Simulation summary

Tl2CdSiTe4 in I-42m, #121 by r²SCAN, of the electrons alone, at long wavelengths -> refractive index anisotropy (Δn) 0.065, refractive index n 3.258